Calculated properties

| Compound | System | Functional | Remark | Lower bound on the transition state's imaginary frequency [cm-1] |
|---|---|---|---|---|
| amorphous WO3 with 4.1 OH per nm² (a model of tungsten's native oxide), carrying the product of Mo(PhEt)2 → Mo(PhEt)* + PhEt | reaction Mo(PhEt)* + H2 → MoH(PhEt·H)*, supercell area of 1.46 nm² | r2SCAN+rVV10 | one patch of a glass that a learned potential made; the precursor's own reaction is doubtful | 209 |
| a-Al2O3 with an OH site density of 7.2 sites/nm² | reaction O-H* + SiCl4 → O-SiCl3* + HCl, supercell area of 1.11 nm² | r2SCAN+rVV10 | one patch of a glass that a learned potential made; other bonds change too; the slab has a lower form | 143 |
| W (110), bare | reaction C3H7O* → C3H7* + O* at a full inhibitor layer of isopropanol (bound by iPrOH → C3H7O* + ½ H2; 4.0 per nm²), supercell area of 1.48 nm² | r2SCAN+rVV10 | an unconfirmed saddle; its electronic state is in doubt | 214 |
| Cu (111), bare | reaction C5H9O2* → C4H9* + CO2 at a full inhibitor layer of pivalic acid (bound by tBuCOOH → C5H9O2* + ½ H2; 3.4 per nm²), supercell area of 1.48 nm² | r2SCAN+rVV10 | - | 50 |
| TiN(111) with a full monolayer of O at the next-layer N lattice sites and 1/3 ML H bonded to O | reaction O-H* + Ru(PhEt)(Et-chd) → O-Ru(PhEt)(Et-chd·H)* (Ru(PhEt)(Et-chd) = (1-ethyl-1,4-cyclohexadiene)(ethylbenzene)ruthenium), supercell area of 0.93 nm² | r2SCAN+rVV10 | - | 651 |